Ti5As3 (P63/mcm) by r²SCAN => D(E) averaged from about 0.4 eV below to about 0.4 eV above E$_F$ 0.848 states/eV per atom
HfZr3Ti4Ge4 (Amm2), -2.4% biaxial strain in the (010) plane by PET-OMat-S (machine-learned potential) => elastic strain energy 19.83 meV atom⁻¹, mean in-plane normal stress in the tension-positive convention -7.610 GPa
orthorhombic Ti$_3$MoGa$_2$ (Cmmm) by SevenNet-l3i5 (machine-learned potential) => compression modulus 123 GPa
triclinic In$_2$Ga$_2$B$_4$AsP$_7$ (P1), P1 order with 26% unlike pairs by GW (G0W0 from HSE06) (remark: doubtful: a label or description may not fit the structure that was computed) => calculated minimum direct band gap 1.013 eV
orthorhombic HfTi$_2$VO$_8$ (C222) by r²SCAN => a-axis lattice constant 5.425 Å, unit-cell edge length b 9.700 Å, c 5.428 Å, ρ$_{calc}$ 5.270 g/cm3, mean distance to the closest neighbouring atom 1.947 Å, minimum first-shell coordination distance d$_{min}$ of V 1.915 Å
monoclinic La$_4$YZr$_3$Bi$_2$Sb$_2$ (C2) by r²SCAN => D(E) averaged from about 0.4 eV below to about 0.4 eV above E$_F$ 1.209 states/eV per atom
monoclinic Sr$_4$PBr$_5$ (C2/m) by r²SCAN => enthalpy of formation -2.28 eV atom⁻¹
monoclinic Mo$_6$MnFeAl$_4$C$_4$ (Cm) by HSE06 => D(E) averaged from about 0.4 eV below to about 0.4 eV above E$_F$ 0.316 states/eV per atom, DOS spin polarization near E$_F$ -10.60 %, highest spin moment of any atom 2.552 μ_B